DFT results

Within r2SCAN+rVV10, EtOH adsorbed on fluorinated bixbyite Y2O3(111), with 3.1 bridging F per nm² (molecular adsorption, coverage 0.52 nm⁻²) is found to have a surface preparation energy (distortion to the adsorption geometry) of 0.14 eV, an adsorbate preparation energy of 0.04 eV, an interaction energy of the strained adsorbate and surface in the distortion/interaction analysis of -1.44 eV and a nonlocal dispersion contribution to the adsorption energy of -0.21 eV.